- Al(CH3)2 adsorbed on Al/Ni-terminated NiAl(110) precovered with 3.0 (EtCp) per nm², 1.64 nm² cell: optB88-vdW//rev-vdW-DF2 (remark: the same calculation in rev-vdW-DF2 missed its lab check on clean surfaces; the clean surface's cell may differ in width) change in adsorption energy from the clean surface (positive if weaker) 0.72 eV
- bare aluminum (111) substrate, band of the bend of CH bonded to two C and Ru (mixed with the bend of CH bonded to two C; the 3rd highest in wavenumber of 6 such; 3 modes per cell) at the reacting site after the step RuCp2 → Ru(C5H5)* + C5H5*, 1.1 nm² cell: GGA-PBEsol (remark: such values missed their lab check in r2SCAN+rVV10; the product may have lower forms) harmonic wavenumber (intensity-weighted mean) 1029 cm-1
- gaseous Si(OMe)3(dmp), name: (3-dimethylaminopropyl)trimethoxysilane: binary-encounter-Bethe (BEB) theory on G0W0 levels//ωB97X-D3(BJ) (remark: not checked against measurements) electron-impact ionization rate coefficient (Maxwellian electrons, kT = 2 eV) 7.8e-16 m³/s, electron-impact ionization rate coefficient (Maxwellian electrons, kT = 3 eV) 6.3e-15 m³/s, electron-impact ionization rate coefficient (Maxwellian electrons, kT = 5 eV) 4.3e-14 m³/s, electron-impact ionization rate coefficient (Maxwellian electrons, kT = 10 eV) 2.3e-13 m³/s
- α-quartz GeO₂, Al_Ge-V_O associate, charge 0, spin 1/2, about C1 symmetry, nucleus: Ge with 4 O at 1.73 to 1.75 Å, 3.17 Å from the atom with the most spin: HSE06 hybrid DFT quadrupole coupling eQVzz/h of ⁷³Ge 10.1 MHz, field-gradient asymmetry η 0.53, net spin on the atom (in its Voronoi cell) 0.013 electrons, net s spin on the atom (in its PAW sphere) 0.007 electrons, net p spin on the atom (in its PAW sphere) 0.008 electrons, net d spin on the atom (in its PAW sphere) 0.001 electrons
- anatase TiO₂, Sc_Ti, net spin 0 μB at charge +1 and 1 μB at charge 0: DD-r2SCAN (remark: the same atoms are lower as another defect; the spin is unsure; may be a broken-symmetry spin state; such values missed their lab check) vertical emission energy if radiative (electron capture at charge +1) 1.60 eV
- h-BN in P6₃/mmc, C_N-Si_B associate, at the measured lattice, charge 0: r2SCAN meta-GGA Bader charge of B (one atom 3.5 Å from the defect's centre) 2.22 e, Bader charge of N (one atom 3.7 Å from the defect's centre) -2.22 e
- cell of 16 TiO₂ units in the α-PbO₂ structure with 1 Ti exchanged for W and 2 O for N, lowest arrangement found, stress-free: GGA-PBEsol (remark: the same calculation in r2SCAN+rVV10 missed its lab check; these methods wrongly put other TiO2 phases below rutile; the α-PbO2-type cell's phonons weren't tested) energy relative to the rutile phase -15.6 meV per formula unit
- the aqueous cleavage of the W-O bond of WO2(OH)-OWO2OH (a cluster model of WO3) by HF2⁻, 3 further explicit waters, etchant at 1 mol/L, a path on which the metal first binds the new group: LC-ωPBE-D3(BJ)/SMD//B3LYP-D4 (remark: this method missed its lab check; includes the metal's uptake of water; the metal may hold too few waters; forms with a further bridge, which can be much lower, were left out) Gibbs energy of the product complex relative to the separated reactants (25 °C) -80.2 kJ/mol